DFT results

crystal & system & functional & remark & result \\
\hline
non-crystalline SiO2 with 4.1 surface OH groups per square nanometer & trimethylgallium adsorbed on a full inhibitor layer of (dimethylamino)trimethylsilane (bound by SiMe3(NMe2) + H* → SiC3H9* + C2H7N; 2.8 per nm²), less one molecule per cell,, lateral cell area: 1.45 nm² & optB88-vdW//r2SCAN+rVV10 & not checked against measurements; one patch of a glass that a learned potential made; the slab has a lower form & ΔE_ads for the molecularly adsorbed state (negative = stable) -0.69 eV \\
OH- and NH-terminated β-Si3N4(0001) (6.0 OH/nm², 6.0 NH/nm²) & reaction O-H* + MoCl5 → O-MoCl4* + HCl at a full inhibitor layer of bis(dimethylamino)dimethylsilane (bound by SiMe2(NMe2)2 + H* → SiC4H12N* + C2H7N; 2.0 per nm²), lateral cell area: 1.50 nm² & rev-vdW-DF2//r2SCAN+rVV10 & not checked against measurements; the slab has a lower form & ΔE‡ relative to the separated reactants 1.91 eV; E_a from the adsorbed state 2.52 eV; E_TS(inhibited) − E_TS(uninhibited), each at its best site 1.70 eV; overall energy change of reaction from isolated reactants to isolated products 1.36 eV \\
disordered RuO2 layer on Ru(0001), with 3.8 OH per nm² (a model of ruthenium's native oxide) & reaction O-H* + Mo(NtBu)2(NMe2)2 → O-Mo(NtBu)2(NMe2)* + HNMe2 (Mo(NtBu)2(NMe2)2 = bis(tert-butylimido)bis(dimethylamido)molybdenum), 1.57 nm² cell & RPBE//r2SCAN+rVV10 & not checked against measurements; its electronic state is in doubt; one patch of a glass that a learned potential made & reaction energy from the separated reactants to the adsorbed products 0.69 eV; overall energy change of reaction from isolated reactants to isolated products 0.01 eV; desorption energy E_des of the gas-phase product -0.67 eV \\
bare TiN(100) surface & reaction Ru(cymene)(chd) → Ru(chd)* + cymene* (Ru(cymene)(chd) = (1,3-cyclohexadiene)(p-cymene)ruthenium) at a full inhibitor layer of butanethiol (bound by BuSH → C4H9S* + ½ H2; 5.6 per nm²), lateral cell area: 1.78 nm² & optB88-vdW//r2SCAN+rVV10 & not checked against measurements; a structure isn't fully relaxed; a surface atom is drawn up, over an unknown barrier; its electronic state is in doubt; the reference layer relaxed to a lower form; the top may be a constrained point on the way into the layer & ΔE‡ relative to the separated reactants 7.90 eV; E_TS(inhibited) − E_TS(uninhibited), each at its best site 8.27 eV \\
clean Ru(0001) & reaction TiI4 → TiI3* + I* at a full inhibitor layer of aniline (bound by aniline → C6H6N* + ½ H2; 1.9 per nm²), less one molecule per cell,, lateral cell area: 1.57 nm² & optB88-vdW//r2SCAN+rVV10 & not checked against measurements; other bonds change too & reaction energy from the separated reactants to the adsorbed products -4.99 eV \\
pristine C54-TiSi2(001) & reaction MoCl5 → MoCl4* + Cl* at a full inhibitor layer of ethanol (bound by EtOH → C2H5O* + H*; 5.1 per nm²), surface cell area 1.57 nm², p = 10 Pa & transition-state theory on optB88-vdW//r2SCAN+rVV10 & not checked against measurements; from a constrained structure, not a true saddle; the adsorbed precursor is ionized, so this holds only at about one per cell; the inhibitors move aside, over an unknown barrier; the slab has a lower form; the top may be a constrained point on the way into the layer; with estimated vibrations & Arrhenius activation energy at 400 °C, relative to the adsorbed state 0.63 eV; log10(k/s⁻¹) from the adsorbed state at 400 °C 7.4; log10 of the gross forward rate per site in s⁻¹ at 400 °C, not corrected for the reverse reaction 3.9 \\
pristine NiSi(010) in the Pnma setting, where b is the smallest lattice parameter & reaction [C6H5N]H* + Hf(NMe2)4 → [C6H5N]Hf(NMe2)3* + HNMe2 (Hf(NMe2)4 = tetrakis(dimethylamido)hafnium) at a full inhibitor layer of aniline (bound by aniline → C6H6N* + H*; 2.7 per nm²), less one molecule per cell,, surface cell area 1.13 nm², p = 10 Pa & transition-state theory on rev-vdW-DF2//r2SCAN+rVV10 & not checked against measurements; the slab has a lower form; with estimated vibrations & Arrhenius activation energy at 250 °C, relative to the adsorbed state 0.54 eV; log10(k/s⁻¹) from the adsorbed state at 250 °C 3.0; decadic logarithm of the reverse reaction rate constant, k in s⁻¹, at 250 °C 5.7; log10 of the reactive sticking probability at 250 °C -7.6 \\
bare Cu(111) & reaction C6H9* + H2 → BuCCH + H* at a full inhibitor layer of 1-hexyne (bound by BuCCH → C6H9* + ½ H2; 6.1 per nm²), 1.48 nm² cell, gas at 10 Pa & transition-state theory on rev-vdW-DF2//r2SCAN+rVV10 & r2SCAN+rVV10 missed its lab check on layers' densities and losses; a higher saddle may lie on the way; a lower path may exist & decadic logarithm of the reverse reaction rate constant, k in s⁻¹, at 250 °C 1.4; log10 of the reactive sticking probability at 250 °C -14.7 \\
non-crystalline HfO2 with 6.7 surface OH groups per square nanometer & reaction O-H* + Y(MeCp)3 → O-Y(MeCp)2* + MeCpH (Y(MeCp)3 = tris(methylcyclopentadienyl)yttrium), lateral cell area: 1.19 nm² & r2SCAN+rVV10 & one patch of a glass that a learned potential made & Bader charge on the reacting H atom in the transition state 0.43 e; Bader charge on the reacting Y atom in the transition state 2.02 e \\
clean W(110) & reaction Ru(tmm)(CO)3 → C7H5O3Ru* + H* (by C-H scission; Ru(tmm)(CO)3 = tricarbonyl(trimethylenemethane)ruthenium) at a full inhibitor layer of ethanol (bound by EtOH → C2H5O* + ½ H2; 6.7 per nm²), lateral cell area: 1.48 nm² & optB88-vdW//r2SCAN+rVV10 & not checked against measurements; the inhibitors move aside, over an unknown barrier; the top may be a constrained point on the way into the layer & ΔE‡ relative to the separated reactants 2.55 eV; E_TS(inhibited) − E_TS(uninhibited), each at its best site 7.14 eV \\
bare TaN(100) (cubic, distorted) & MoCl5 adsorbed on a full inhibitor layer of (dimethylamino)trimethylsilane (bound by SiMe3(NMe2) → SiC5H14N* + ½ H2; 1.9 per nm²), lateral cell area: 1.54 nm² & transition-state theory on r2SCAN+rVV10 & not checked against measurements; its electronic state is in doubt; the ideal slab's distortion is peculiar to this cell; with estimated vibrations & activation energy for molecular desorption from the Arrhenius equation at 400 °C 6.52 eV; base-10 logarithm of the Arrhenius A factor for non-dissociative desorption in s⁻¹ at 400 °C 19.6; log10 of the rate constant for non-dissociative desorption in s⁻¹ at 250 °C -43.2; log10 of the rate constant for non-dissociative desorption in s⁻¹ at 400 °C -29.2; log10 of the rate constant for non-dissociative desorption in s⁻¹ at 550 °C -20.3 \\
amorphous WO3 with an OH density of 4.1 nm⁻², as a model of native W oxide & reaction C4H10O3P* + H* → C4H10 + HO3P* at a full inhibitor layer of butylphosphonic acid (bound by BuPO3H2 + OH* → PC4H10O3* + H2O; 1.4 per nm²), lateral cell area: 1.46 nm² & HSE06-D3(BJ)//r2SCAN+rVV10 & r2SCAN+rVV10 missed its lab check on layers' densities and losses; one patch of a glass that a learned potential made; other bonds change too & reaction energy with products adsorbed 0.73 eV; reaction energy to the separated products 1.18 eV; desorption energy E_des of the gas-phase product 0.45 eV \\
clean Mo(110) & reaction MoCl5 → MoCl4* + Cl* at a full inhibitor layer of phenylphosphonic acid (bound by PhPO3H2 → PC6H6O3* + ½ H2; 2.0 per nm²), surface cell area 1.54 nm², p = 10 Pa & transition-state theory on optB88-vdW//r2SCAN+rVV10 & not checked against measurements; each molecule is taken to wait as the bound ion; from a constrained structure, not a true saddle; the inhibitors move aside, over an unknown barrier; with estimated vibrations & log10 of the reactive sticking probability at 400 °C 0.0 \\
native copper oxide modeled as Cu2O(100) with 5.6 bridging OH nm⁻² & reaction Si(nPr)(OMe)3 → Si(nPr)(OMe)2* + OMe* (with one of the surface's OH pulled off it and onto the Si in the product's settled form, so that the unit has no bond to the surface; Si(nPr)(OMe)3 = trimethoxy(propyl)silane), surface cell area 1.43 nm², p = 10 Pa & transition-state theory on optB88-vdW//r2SCAN+rVV10 & r2SCAN+rVV10 missed its lab check on sticking probabilities; a lower path may exist; with estimated vibrations & log10(k/s⁻¹) from the adsorbed state at 250 °C -0.7 \\
clean Ta(110) & reaction Hf(NMe2)4 → HfC6H18N3* + C2H5N* + H* (in which further bonds part too; Hf(NMe2)4 = tetrakis(dimethylamido)hafnium), lateral cell area: 1.23 nm² & rev-vdW-DF2//r2SCAN+rVV10 & r2SCAN+rVV10 missed its lab check on barriers & E_a from the adsorbed state 0.52 eV; ΔE‡ relative to the separated reactants -2.33 eV \\
amorphous MoO3 with 4.1 OH per nm² (a model of molybdenum's native oxide), carrying the product of O-H* + Ru(acac)3 → O-Ru(acac)2* + Hacac & H2 adsorbed, lateral cell area: 1.46 nm² & HSE06-D3(BJ)//r2SCAN+rVV10 & not checked against measurements; one patch of a glass that a learned potential made; the precursor's own reaction is doubtful & ΔE_ads for the molecularly adsorbed state (negative = stable) -0.10 eV \\